Task: estimate the HSE06 result for Pb3S5SeSn3 (space group Cm, #8) (remark: doubtful: it includes the strain energy of another functional's geometry).
Answer: PbSnSe2–PbSnS2 mixing energy (R3m endmembers as reference) 1.051 meV/atom